DFT results

| Formula | Symmetry | lab value | Theory | Remark | Debye temperature derived from elastic moduli [K] |
|---|---|---|---|---|---|
| As1 H1 Mg1 Ra1 | P3m1 | - | GGA-PBEsol | - | 245.8 |
| La4 Sb1 Sc1 Se2 | P2/m | - | GGA-PBEsol | - | 198.5 |
| SrLa2HfO6 | R-3 | - | GGA-PBEsol | - | 368.9 |
| tantalum phosphide | Fm$\bar{3}$m | - | PET-OMat-S (machine-learned potential) | - | 341.4 |
| Ta4IrCd3 | Pmmm | - | GGA-PBEsol | - | 266.0 |
| Zr2Ti2Zn | Cmmm | - | r²SCAN | - | 308.9 |
| Hf1 N4 Zn2 Zr1 | P2/m | - | GGA-PBEsol | - | 367.7 |
| Cu2 In1 Rh1 | Pmm2 | - | r²SCAN | - | 313.9 |
| YGa2AlN4 | I-4 | - | r²SCAN | - | 507.0 |
| Ge1 In1 Ti2 | P4/mmm | - | GGA-PBEsol | - | 306.1 |
| Cd1 Cl1 Sb1 Se2 | C2/m | - | GGA-PBEsol | - | 195.0 |
| Ag5 Pd3 | P2/m | - | r²SCAN | - | 252.6 |
| AuCu3-type UIn$_{3}$ | - | Debye temperature 174 K (AuCu3 type, powder, 0 K, calorimetric, approximate, not corrected for antiferromagnetic contribution, low-temperature specific heat) | rVV10 | not the ground state | 225.3 |
| Au3 Pd1 | I4/mmm | - | HSE | - | 176.9 |
| Al1 Cr1 | P4/nmm | - | LDA | - | 645.1 |
| Cl3 In1 K1 | R3 | - | GGA-PBEsol | - | 156.9 |
| Al4 As1 Sb3 | I$\bar{4}$2m | - | GGA-PBEsol | - | 301.1 |
| Mg3 O6 Sc2 | R3m | - | GGA-PBEsol | - | 608.8 |
| Si5 Sn1 | P2/c | - | GFN1-xTB (tight binding) | - | 416.3 |
| Bi1 La4 Mg4 O2 Sb3 | Amm2 | - | GGA-PBEsol | - | 289.9 |
| Cd2 Mg1 S1 Se2 | Imm2 | - | HSE | - | 220.2 |
| Pd1 Si1 Ti1 | P$\bar{6}$2m | - | MACE-MPA-0 (machine-learned potential) | - | 430.0 |
| Hf2Si | P-62m | - | SevenNet-0 (machine-learned potential) | - | 239.9 |
| TiTa2Mo | F-43m | - | PET-OMat-S (machine-learned potential) | - | 159.9 |
| Al1 Ca1 Cu2 | R$\bar{3}$m | - | r²SCAN | - | 354.8 |
| Al2TaC2 | Immm | - | GGA-PBEsol | - | 483.2 |
| Pb1 V5 | Cmmm | - | GGA-PBEsol | - | 390.6 |
| Al3 Fe2 Ga1 | C2 | - | GGA-PBEsol | - | 558.8 |
| InGa5P3As3 | Pmm2 | - | SevenNet-0 (machine-learned potential) | - | 287.7 |
| MgAg2MoSe4 | I-4 | - | HSE | not the ground state | 178.8 |
| MoCoGaC | P-6m2 | - | PET-OMat-S (machine-learned potential) | - | 467.7 |
| Mg1 Na2 S4 Sn1 | I$\bar{4}$ | - | HSE | doubtful: it relaxed to a cell whose proportions differ from the given one's by over 8% | 228.6 |